Calculated properties

DFT-PBEsol run on tetragonal TlS [I4/mcm], (100) surface, 11.5 Å film finished: electron affinity = 4.67 eV
DFT-HSE06 run on Cd₅SSeTe₃(010) surface [No. 8], d_slab = 6.7 Å finished: electron affinity = 3.63 eV
DFT-HSE06 run on GaHg₂CsSe₄(001) surface [No. 23], d_slab = 4.6 Å finished: electron affinity = 2.91 eV
DFT-HSE06 run on RbBrF6 [R-3m], (11-20) surface, 7.8 Å film finished: electron affinity = 3.68 eV
DFT-HSE06 run on KCN(001) surface [No. 59], d_slab = 21.1 Å finished: electron affinity = 1.11 eV
HSEsol run on NaPSe₃(010) surface [No. 12], d_slab = 7.7 Å finished: electron affinity = 3.08 eV
DFT-r2SCAN run on BeCd3S4 [I-42m], (100) surface, 8.4 Å film finished: electron affinity = 5.33 eV
DFT (LDA) run on Sn₂TiZr₂Se₁₀ [No. 12], freestanding sheet, 1 ML finished: electron affinity = 5.65 eV